formula, case, method, remark, result
Ru(OH) adsorbed on the Ru(0001) surface, -, rev-vdW-DF2, this method missed its lab check, "formation energy (against Ru(s), H2O(g) and H2(g)) 0.50 eV"
fluorine substituting for oxygen in amorphous indium gallium zinc oxide (In:Ga:Zn = 2:1:2), "parent site O, CN = 4: Zn 2.01 Å, In 2.08 Å, In 2.19 Å, In 2.24 Å, Fermi level: CBM, references: ½F2, ½O2", HSE06 (relaxed in HSE06), a learned potential made the glass; not checked against measurements; one site in one model, formation energy (charge +1) -0.53 eV
tmm adsorbed on Mo/N-terminated β-Mo2N(001), tmm: trimethylenemethane, optB88-vdW//rev-vdW-DF2, the same calculation in rev-vdW-DF2 missed its lab check; the program warned about an electronic state, formation energy (against CH4(g) and H2(g)) 1.85 eV
CHNH2 adsorbed at the Ru/Si-terminated (110) face of CsCl-type RuSi, -, optB88-vdW//rev-vdW-DF2, the same calculation in rev-vdW-DF2 missed its lab check, "formation energy (against CH4(g), NH3(g) and H2(g)) 1.20 eV"
O interstitial in an amorphous In-Ga mixed oxide (In:Ga = 1:2 by moles of metal), "at a site where it rests at charge 0 as a peroxide ion, with O bonded to Ga at 1.95 Å, In at 2.31 Å, In at 2.54 Å, and O bonded to In at 2.19 Å, In at 2.22 Å, In at 2.49 Å, Fermi level at the conduction band minimum, against ½O2", HSE06, "a learned potential made the glass; not checked against measurements, and a related check on crystals missed; a single hole may be bound too weakly; one site in one model", formation energy (charge -1) -0.40 eV
chlorine substituting for oxygen in amorphous indium gallium zinc oxide (In:Ga:Zn = 5:1:3), "Fermi level at the conduction band edge, reference states ½Cl2 and ½O2, oxygen site with original nearest neighbors Zn (1.99 Å) and In (2.05, 2.09 Å)", DD-PBE0, a learned potential made the glass; not checked against measurements; one site in one model, formation energy (charge +1) 1.29 eV
Al(CH3)3F adsorbed on the Mo(321) surface, -, optB88-vdW//rev-vdW-DF2, the same calculation in rev-vdW-DF2 missed its lab check; a bond is so stretched that an adsorbate may be little more than its pieces, "formation energy (against Al(s), CH4(g), HF(g) and H2(g)) -1.78 eV"
CCHCHCHCC adsorbed on the Rh(211) surface, -, optB88-vdW//rev-vdW-DF2, the same calculation in rev-vdW-DF2 missed its lab check, formation energy (against CH4(g) and H2(g)) 5.78 eV
CH2N adsorbed on Co/Si-terminated CoSi(100), -, rev-vdW-DF2, this method missed its lab check, "formation energy (against CH4(g), NH3(g) and H2(g)) 1.20 eV"
nitrogen substituting for oxygen in amorphous indium gallium zinc oxide (In:Ga:Zn = 2:3:1), "O position with first-shell Ga at 1.85, 2.02 Å and In at 2.09 Å in the undefected host, E_F at the CB minimum, (1/2)N2 and (1/2)O2 as energy references", HISS, "a learned potential made the glass; not checked against measurements, and a related check on crystals missed; a single hole may be bound too weakly; one site in one model", formation energy (charge 0) 4.65 eV
amorphous indium gallium zinc oxide (In:Ga:Zn = 1:1:4 in atomic ratio) with interstitial oxygen, "at a site where it rests at charge 0 as a peroxide ion, with O bonded to Zn at 2.00 Å, In at 2.23 Å, and O bonded to Zn at 1.97 Å, Zn at 1.98 Å, Fermi level at the conduction band minimum, against ½O2", DD-PBE0, "a learned potential made the glass; not checked against measurements, and a related check on crystals missed; a single hole may be bound too weakly; one site in one model; includes a lasting rearrangement of the glass; a lower form of another sort isn't counted", formation energy (charge -1) -0.36 eV
molecule of O2 occupying an interstice of an amorphous InGaZnO4 network quenched at 270 kelvin per picosecond, "void-adjacent site where it sits as triplet O2 in charge state 0, neither O bonded to a metal, E_F at the CBM, relative to O2 gas", HISS, "a learned potential made the glass; not checked against measurements, and a related check on crystals missed; without dispersion; one site in one model; includes a lasting rearrangement of the glass", formation energy (charge -1) -0.35 eV; formation energy (charge -2) -1.05 eV
HCO on the Co/Si-terminated (110) surface of CoSi2, -, RPBE//rev-vdW-DF2, the same calculation in rev-vdW-DF2 missed its lab check, "formation energy (against CH4(g), H2O(g) and H2(g)) 1.85 eV"
dmap adsorbed on Ni/Si-terminated NiSi(111) precovered with 7.8 O per nm², "1.16 nm² cell, dmap: 1-dimethylamino-2-propoxide", RPBE//rev-vdW-DF2, the same calculation in rev-vdW-DF2 missed its lab check on clean surfaces; the surface itself rearranges; the layer rearranges into a lower form than its reference; the layer has a lower arrangement that the search missed; the search may have missed a lower arrangement of the layer, "formation energy (against CH4(g), H2O(g), NH3(g) and H2(g)) 5.27 eV; change in adsorption energy from the clean surface (positive if weaker) 0.34 eV"
cyclo[C(CH2CH3)(O)CHCCHCH] adsorbed on Ir(211), -, r2SCAN+rVV10//rev-vdW-DF2, the same calculation in rev-vdW-DF2 missed its lab check, "formation energy (against CH4(g), H2O(g) and H2(g)) 6.66 eV"
Al(CH3CH(CH2)CH3)3F adsorbate on the aluminum-terminated (110) face of gamma-TiAl, -, rev-vdW-DF2, this method missed its lab check, "formation energy (against Al(s), CH4(g), HF(g) and H2(g)) 4.61 eV"